rock-salt-structured BaO with Ba-site Ca substitution (1 in 16 f.u.), no external stress by r2SCAN+rVV10 (remark: not checked against measurements) -> excess energy relative to 0.937 rock-salt BaO and 0.063 rock-salt CaO 48.2 meV per formula unit